an adlayer of CH3C on Si-terminated tetragonal MoSi2(112), 1.24 nm² cell; r²SCAN+rVV10//rev-vdW-DF2 (remark: not checked against measurements; lies above a mixture of thinner and denser layers in rev-vdW-DF2); mean formation energy per adsorbate (4.0 per nm², against CH4(g) and H2(g)): 1.76 eV
an adlayer of SiF on Mo(111), 1.2 nm² cell; RPBE//rev-vdW-DF2 (remark: a forced packing, past saturation); mean formation energy per adsorbate (13.3 per nm², against HF(g), SiH4(g) and H2(g)): -1.60 eV